cubic NbMn6AlC2 (space group No. 225) was studied in r2SCAN, where its G equals 84 GPa and its Young modulus equals 212 GPa. orthorhombic Mn2Pd3S6 (space group No. 51) was studied in r2SCAN, where its G equals 20 GPa and its Young modulus equals 52 GPa. cubic Ca21Bi8Br18 (space group No. 225) was studied in r2SCAN, where its G equals 15 GPa and its Young modulus equals 36 GPa. Within r2SCAN, tetragonal Mg2RuO4 (space group No. 91) is found to have a G of 67 GPa and a Young modulus of 177 GPa. Within r2SCAN, orthorhombic MoCrSi (space group No. 62) is found to have a G of 97 GPa and a Young modulus of 249 GPa. Within r2SCAN, cubic Mn3Co3Si2 (space group No. 224) is found to have a G of 125 GPa and a Young modulus of 309 GPa. tetragonal MgNi3Pd4 (space group No. 123) was studied in r2SCAN, where its G equals 54 GPa and its Young modulus equals 146 GPa. alpha-Zn3(PO4)2 (space group C2/c) was studied in r2SCAN, where its G equals 23 GPa and its Young modulus equals 57 GPa. BPO4 (space group P42/m) was studied in r2SCAN+rVV10, where its G equals 20 GPa and its Young modulus equals 53 GPa. tetragonal V2CoH6 (space group No. 139) was studied in r2SCAN, where its G equals 56 GPa and its Young modulus equals 147 GPa. Within r2SCAN, Ti4MoNi3 (space group P4/mmm) is found to have a G of 59.4 GPa and a Young modulus of 160 GPa. Within r2SCAN, BeGeO3 (space group Cmcm) is found to have a G of 97 GPa and a Young modulus of 252 GPa. monoclinic TlGaSe2 (space group No. 15) was studied in r2SCAN, where its G equals 10 GPa and its Young modulus equals 26 GPa. Within r2SCAN, hexagonal Ti6Cr6SnGe5 (space group No. 189) is found to have a G of 76 GPa and a Young modulus of 188 GPa. cubic CoO2 (space group No. 205) was studied in r2SCAN+U, where its G equals 79 GPa and its Young modulus equals 204 GPa. Within r2SCAN, cubic Cr3GaC (space group No. 221) is found to have a G of 126 GPa and a Young modulus of 292 GPa.